Calculations on FeCu3 (space group #166) with DFT-r2SCAN yield a product of resistivity and electron mean free path along the least favourable axis of 10.6 ×10⁻¹⁶ Ω m² and a charge-current spin polarization Pj of 53 %.